BaCa2SrZn (space group P4/mmm) by PBEsol+D3(BJ) -> density of states within about 0.2 eV of the Fermi energy 1.240 states/eV per atom
Heusler Co2FeSn (space group Fm-3m) by v2-sregTM -> density of states within about 0.2 eV of the Fermi energy 0.783 states/eV per atom, average Fermi velocity 2.796 10⁵ m/s, spin polarisation in the vicinity of the Fermi level -60.16 %, largest local magnetic moment (spin contribution) 3.030 μB
Cu4MgTi (space group F-43m) by r2SCAN -> density of states within about 0.2 eV of the Fermi energy 0.520 states/eV per atom
Ti2AgPtGa2 (space group P-6m2) by PBEsol -> density of states within about 0.2 eV of the Fermi energy 0.757 states/eV per atom, Voigt–Reuss–Hill shear modulus 60.12 GPa, Young's modulus E in the Hill approximation 159.4 GPa, c11 282.2 GPa, c12 131.7 GPa, c13 90.93 GPa
Hf4MoPd (space group P4/mmm) by r²SCAN+SOC -> density of states within about 0.2 eV of the Fermi energy 1.157 states/eV per atom
AgAuCu2Sn2 (space group I4mm), [110]–[001] shear strain: +5.4% by PBEsol -> density of states within about 0.2 eV of the Fermi energy 0.304 states/eV per atom, total energy per atom referenced to zero strain 3.337 meV per atom, shear stress 1.043 GPa
C2NbTi2 (space group R-3m) by HSE06 -> density of states within about 0.2 eV of the Fermi energy 0.631 states/eV per atom
ordered TiSi0.5Ge1.5 (space group Amm2) by HISS+SOC -> density of states within about 0.2 eV of the Fermi energy 0.489 states/eV per atom